Calculated properties

Σ11(113) grain boundary in Ir with Si in hole 1 and B in hole 2 and C in hole 3, in a 2-fold cell | r2SCAN (CP2K, on a learned potential's structure, mesh ang: 28, transmission mesh ang: 130) | specific resistance 1.056 fΩ m²
a (10-14) grain boundary in Ru, second form, with O in hole 1 and O in hole 3 | LDA (CP2K, on a learned potential's structure) | specific resistance 0.874 fΩ m²
Ir Σ3(111) with substitutional Si at one expanded GB site in a cell of 2 times the boundary area | LDA (CP2K, unrelaxed, basis: double-ζ polarised, mesh ang: 28, transmission mesh ang: 130) | specific resistance 0.712 fΩ m²
a Σ11(332) grain boundary in Mo with its tight atom taken out | r2SCAN (our DFT code, on a learned potential's structure, lead ang: 30, mesh ang: 28, transmission mesh ang: 130) | specific resistance 0.822 fΩ m²
Σ9(114) molybdenum grain boundary with one sulfur atom in interstice 1 and another replacing the host atom at the small-volume site | r2SCAN (CP2K, on a learned potential's structure, mesh ang: 28, transmission mesh ang: 130) | specific resistance 1.274 fΩ m²
(11-21) grain-boundary interface in ruthenium | r2SCAN (our DFT code, on a learned potential's structure) | specific resistance 0.411 fΩ m²
(100) twist grain boundary (Σ = 5) in copper in its second atomic arrangement | r2SCAN (our DFT code, on a learned potential's structure, transmission mesh ang: 130) | specific resistance 0.185 fΩ m²
Cu Σ13(510) GB with substitutional S at the small-volume site | r2SCAN (CP2K, on a learned potential's structure, mesh ang: 28, transmission mesh ang: 130) | specific resistance 0.434 fΩ m²
C-doped Ru (11-23) GB (interstitial site 1) | r2SCAN (CP2K, on a learned potential's structure, mesh ang: 28, transmission mesh ang: 130) | specific resistance 0.67 fΩ m²
a Σ11(332) grain boundary in Cu with S in hole 1 and C in hole 3 and its roomy atom taken out and S for its tight atom | r2SCAN (our DFT code, on a learned potential's structure) | specific resistance 1.095 fΩ m²
(11-23) GB in Ru (configuration 2) with interstitial S at site 1 | LDA (SIESTA, on a learned potential's structure, single-ζ) | specific resistance 0.658 fΩ m²
Σ11(113) rhodium grain boundary containing an interstitial silicon impurity at site 1 | r2SCAN (CP2K, on a learned potential's structure, mesh ang: 28, transmission mesh ang: 130) | specific resistance 0.51 fΩ m²